Simulation summary

According to SevenNet-l3i5 (machine-learned potential), AgAu3Pd2 in C2/m (+1% biaxial strain in the (001) plane) has a strain energy per atom of 1.674 meV/atom and a mean in-plane stress σ∥ (positive = tensile) of 1.535 GPa.
According to PET-OMat-S (machine-learned potential), α-germanium nitride (+1% biaxial strain in the (0001) plane) has a strain energy per atom of 2.670 meV/atom and a mean in-plane stress σ∥ (positive = tensile) of 3.269 GPa.
According to MACE-MPA-0+D3(BJ) (machine-learned potential), In2CuAuO4 in C2/m (-1.6% uniaxial strain along [100]) has a strain energy per atom of 1.850 meV/atom and a uniaxial stress (+ tensile, − compressive) of -2.443 GPa.
According to rev-vdW-DF2, Mo2Sn3S10 in C2/m (+2.4% uniaxial strain along [010]) has a strain energy per atom of 4.070 meV/atom and a uniaxial stress (+ tensile, − compressive) of 2.642 GPa.
At the PBEsol level, In3Ga2As2Sb3 in Cm (+1.5% uniaxial strain along [100]) shows a strain energy per atom of 1.612 meV/atom and a uniaxial stress (+ tensile, − compressive) of 1.204 GPa.
At the GFN1-xTB (tight binding) level, NiCo2RuSi8 in Cmmm (-1% biaxial strain in the (001) plane) (remark: doubtful: it relaxed to a cell whose proportions differ from the given one's by over 8%) shows a strain energy per atom of 1.362 meV/atom and a mean in-plane stress σ∥ (positive = tensile) of -1.528 GPa.
According to PBE, CdHgTe2 in P3m1 (+1.8% shear strain between [11-20] and [1-100]) has a strain energy per atom of 0.365 meV/atom and a τ_shear of 0.199 GPa.
At the SevenNet-0 (machine-learned potential) level, Ti3VSi2Ge2 in Pm (+2.4% biaxial strain in the (010) plane, other dimensions held) shows a strain energy per atom of 13.59 meV/atom and a mean in-plane stress σ∥ (positive = tensile) of 5.629 GPa.
At the EAM (force field) level, D022 TiAl3 in I4/mmm (-2.4% uniaxial strain along [110]) (remark: doubtful: it relaxed to a cell whose proportions differ from the given one's by over 8%) shows a strain energy per atom of 2.459 meV/atom and a uniaxial stress (+ tensile, − compressive) of -2.038 GPa.
According to SevenNet-0 (machine-learned potential), Cu3NiPt2 in Cm (-2% biaxial strain in the (001) plane) has a strain energy per atom of 11.50 meV/atom and a mean in-plane stress σ∥ (positive = tensile) of -7.474 GPa.
At the PET-OMat-S (machine-learned potential) level, Pb2TiBeSr in P4/nmm (+1.5% biaxial strain in the (001) plane, other dimensions held) shows a strain energy per atom of 3.842 meV/atom and a mean in-plane stress σ∥ (positive = tensile) of 1.569 GPa.
According to PBE, TaNbO5 in Pm (+1.5% uniaxial strain along [001]) has a strain energy per atom of 0.507 meV/atom and a uniaxial stress (+ tensile, − compressive) of 1.175 GPa.